compound  space group  case  theory  remark  result  experimental value
NiAs-type chromium monotelluride  P63/mmc  Br incorporated on the Te sublattice (Br(Te)), x_Br = 16.7%  BLYP  -  density of states within about 0.4 eV of the Fermi level 0.451 states/eV per atom; spin polarisation near the Fermi level 95.69 %; net spin moment of the cell 25 μB; largest spin moment on one atom 4.230 μB  -
Ti4Ni4GeSi3  Pm  Ag substituting for Ni (site 1 of 4), 25% Ag  PBE  doubtful: the average over energy may be far from the value at the Fermi level itself, and can even change the other way  density of states within about 0.4 eV of the Fermi level 0.569 states/eV per atom  -
CrNb2B2  P4/mbm  neutral Nb vacancy (V(Nb)), calculated in a cell of 30 atoms  r2SCAN  -  density of states within about 0.4 eV of the Fermi level 0.435 states/eV per atom  -
Al6CuPt2  P-3m1  -  PBEsol  -  density of states within about 0.4 eV of the Fermi level 0.345 states/eV per atom  -
spinel MnFe2O4  -  -  PW91  not the ground state  density of states within about 0.4 eV of the Fermi level 1.065 states/eV per atom; spin polarisation near the Fermi level -4.25 %; largest spin moment on one atom 3.736 μB  ordered moment = 4.6 μB (spinel, for Mn, 4.2 K, tetrahedral A site, neutron diffraction)
AlAg  Pmmn  neutral H interstitial defect (H(i)), -1.2% biaxial strain in the (010) plane, 32-atom supercell  RPBE  -  density of states within about 0.4 eV of the Fermi level 0.270 states/eV per atom  -
CuPt-type GaAs0.5Sb0.5  -  neutral Ga vacancy (V(Ga)) (next to 3 As and 1 Sb), calculated in a cell of 28 atoms  PBE  -  density of states within about 0.4 eV of the Fermi level 0.304 states/eV per atom  -
AlB2-type yttrium diboride  -  Sc incorporated on the Y sublattice (Sc(Y)), 1 out of 8  optB86b-vdW  -  density of states within about 0.4 eV of the Fermi level 0.332 states/eV per atom  -